* Mg1 Rh1 Zn1 (Imma), on the lattice of MgAgZn: GGA-PBEsol electron-phonon coupling parameter 0.410, electron MFP at 300 K 5.730 nm
* La2 Pd2 Sn1 (Immm): r²SCAN electron-phonon coupling parameter 0.260, electron MFP at 300 K 8.671 nm
* Ti2CuAl3 (Cmmm), on the lattice of Ti2PtAl3: GGA-PBEsol electron-phonon coupling parameter 0.201, electron MFP at 300 K 8.696 nm
* Hf1 Mo2 Ti1 (Fm-3m): r²SCAN (remark: doubtful) electron-phonon coupling parameter 1.842, electron MFP at 300 K 1.560 nm
* Al3 Si1 (Pm-3m): r²SCAN electron-phonon coupling parameter 0.755, electron MFP at 300 K 11.35 nm
* Sr2IrZn (Amm2): r²SCAN electron-phonon coupling parameter 0.212, electron MFP at 300 K 10.71 nm
* WRu2Li (Fm-3m), on the lattice of WRu2Zn: r²SCAN electron-phonon coupling parameter 0.475, electron MFP at 300 K 4.847 nm
* N3 Zr4 (Cmmm): GGA-PBEsol electron-phonon coupling parameter 0.398, electron MFP at 300 K 6.829 nm
* Al4 Hf1 Ta1 (F-43m), on the lattice of HfZrAl4: r²SCAN electron-phonon coupling parameter 0.377, electron MFP at 300 K 6.978 nm
* Al1 Si1 Ti1 (Cmcm): r²SCAN electron-phonon coupling parameter 0.272, electron MFP at 300 K 11.79 nm
* Al1 Cu1 Mo6 (Pm-3): GGA-PBEsol electron-phonon coupling parameter 0.610, electron MFP at 300 K 3.093 nm
* ScTiB4 (Immm): r²SCAN electron-phonon coupling parameter 0.236, electron MFP at 300 K 17.93 nm
* InAuSn (F-43m), on the lattice of InNiSn: r²SCAN electron-phonon coupling parameter 0.344, electron MFP at 300 K 16.22 nm
* Ag3 Mg2 Nb1 (P4/mmm), on the lattice of Mg2NbPd3: r²SCAN (remark: doubtful) electron-phonon coupling parameter 0.328
* infinite-layer SrCuO2 (P4/mmm), +3.6% uniaxial strain along [110], other dimensions held: GGA-PBEsol electron-phonon coupling parameter 0.176, electron MFP at 300 K 14.75 nm
* As4 Mo1 Ta2 W1 (Amm2), on the lattice of Ta2WMoP4: GGA-PBEsol electron-phonon coupling parameter 0.188, electron MFP at 300 K 12.55 nm